Relaxed structures from a DFT study of gaseous Co(EtCp)F; name: (ethylcyclopentadienyl)fluorocobalt

They can include metastable forms and fragments. An ion may have rearranged or come apart. Learned potentials proposed many of the starting structures.

The neutral form of Co(EtCp)F (7 C, 1 Co, 1 F and 9 H atoms, quartet), relaxed in ωB97X-D3(BJ):
18
pbc="F F F"
Co 1.667 -0.155 -0.65
C 0.849 0.468 1.322
C -0.257 0.02 0.546
C -1.442 0.848 0.121
C -1.688 0.832 -1.39
C -0.008 -1.341 0.202
C 1.239 -1.734 0.772
C 1.774 -0.608 1.467
H 0.966 1.475 1.727
H -2.339 0.481 0.65
H -1.286 1.884 0.463
H -1.896 -0.188 -1.751
H -2.552 1.461 -1.656
H -0.807 1.205 -1.938
H -0.66 -1.975 -0.4
H 1.692 -2.723 0.703
H 2.709 -0.581 2.027
F 2.04 0.632 -2.213

The cation of Co(EtCp)F (7 C, 1 Co, 1 F and 9 H atoms, charge +1, triplet), relaxed in ωB97X-D3(BJ):
18
pbc="F F F"
Co 1.825 0.082 -0.445
C 0.769 0.463 1.468
C -0.185 0.05 0.438
C -1.316 0.862 -0.066
C -1.769 0.551 -1.493
C 0.175 -1.305 0.032
C 1.303 -1.681 0.754
C 1.675 -0.572 1.653
H 0.762 1.431 1.972
H -2.141 0.665 0.653
H -1.072 1.928 0.063
H -2.111 -0.489 -1.599
H -2.611 1.202 -1.762
H -0.953 0.738 -2.207
H -0.347 -1.896 -0.721
H 1.826 -2.637 0.683
H 2.518 -0.579 2.347
F 1.653 1.186 -1.77

The anion of Co(EtCp)F (7 C, 1 Co, 1 F and 9 H atoms, charge -1, triplet), relaxed in ωB97X-D3(BJ):
18
pbc="F F F"
Co -0.299 0.327 -1.676
C 0.107 -1.532 -0.595
C 0.018 -0.454 0.337
C 1.117 0.01 1.26
C 1.314 1.528 1.267
C -1.307 0.078 0.252
C -2.025 -0.665 -0.735
C -1.151 -1.662 -1.259
H 0.993 -2.148 -0.763
H 0.92 -0.337 2.294
H 2.058 -0.477 0.95
H 0.401 2.043 1.609
H 2.141 1.828 1.935
H 1.526 1.887 0.248
H -1.705 0.905 0.843
H -3.062 -0.5 -1.032
H -1.4 -2.395 -2.029
F 0.352 1.563 -2.909
